DFT results

Within r²SCAN+rVV10, In₂GeTe₄ (P3, No. 143) is found to have a formation enthalpy of -0.31 eV atom⁻¹. Within PBEsol, ZrTa3Fe7Co (P3m1) is found to have a formation enthalpy of -0.24 eV atom⁻¹. Experiment gives NiWO4 (P2/c) a formation enthalpy of -1128.4 kJ/mol (298 K). Within r²SCAN+U, wolframite nickel tungstate is found to have a formation enthalpy of -1.94 eV atom⁻¹. Within r²SCAN, BaZrSnO₅ (R3̄m, No. 166) is found to have a formation enthalpy of -2.90 eV atom⁻¹. Cu₂MoTe₅ (P1̄, No. 2) was studied in r²SCAN+rVV10, where its formation enthalpy equals -0.11 eV atom⁻¹. zinc orthotellurate (Pna2₁, No. 33) was studied in r²SCAN, where its formation enthalpy equals -1.46 eV atom⁻¹. Within r²SCAN, Sr₃La₂As₄ (P2₁/c, No. 14) is found to have a formation enthalpy of -1.53 eV atom⁻¹. PdGa₂O₅ (C2/m, No. 12) was studied in r²SCAN, where its formation enthalpy equals -1.46 eV atom⁻¹. Within HSE06+D3, ordered GeSe₀.₈S₀.₂ (Cmcm, No. 63) is found to have a formation enthalpy of -0.21 eV atom⁻¹. Within r²SCAN+rVV10, Ba2As (P21/c) is found to have a formation enthalpy of -1.12 eV atom⁻¹. Within r²SCAN, Sr₂GaSnN₃ (Pnma, No. 62) is found to have a formation enthalpy of -0.62 eV atom⁻¹. Within r²SCAN+rVV10, Ni2GeS4 (Fd-3m) is found to have a formation enthalpy of -0.46 eV atom⁻¹. Within PBEsol, MnMoN (Pmn21) is found to have a formation enthalpy of -0.34 eV atom⁻¹. potassium auride (Fm3̄m, No. 225) was studied in r²SCAN, where its formation enthalpy equals -0.26 eV atom⁻¹. Ti₃InBi (P4/nmm, No. 129) was studied in r²SCAN+rVV10, where its formation enthalpy equals -0.21 eV atom⁻¹. Within r²SCAN+U, GaTi₃O₆ (P1̄, No. 2) is found to have a formation enthalpy of -2.90 eV atom⁻¹. YZrSbO₆ (Pca2₁, No. 29) (no spin) was studied in r²SCAN, where its formation enthalpy equals -2.90 eV atom⁻¹. Within r²SCAN+rVV10, Pt₂ScInTe₅ (P1̄, No. 2) is found to have a formation enthalpy of -0.59 eV atom⁻¹. CoSn₂Si₂ (P3̄m1, No. 164) was studied in r²SCAN, where its formation enthalpy equals 0.02 eV atom⁻¹. NbMnAuSnSi (Pmc21) was studied in r²SCAN, where its formation enthalpy equals -0.28 eV atom⁻¹. SiSeF8 (P-3) was studied in r²SCAN+rVV10, where its formation enthalpy equals -2.63 eV atom⁻¹. Sr₂LaGaS₅ (Pna2₁, No. 33) was studied in r²SCAN, where its formation enthalpy equals -2.01 eV atom⁻¹. Within r²SCAN, ZnScNb₂N₅ (P3m1, No. 156) is found to have a formation enthalpy of -1.02 eV atom⁻¹. NiGaTe₂ (P3m1, No. 156) was studied in r²SCAN+rVV10, where its formation enthalpy equals -0.31 eV atom⁻¹.